- Y2ZnGa (Amm2): GGA-PBEsol near-Fermi-level density of states (DOS, window half-width ≈ 0.2 eV) 1.024 states/eV per atom, average band velocity magnitude at E_F 2.540 10⁵ m/s, directionally averaged bare plasma frequency 3.035 eV, direction-averaged ρλ 18.27 10⁻¹⁶ Ω m²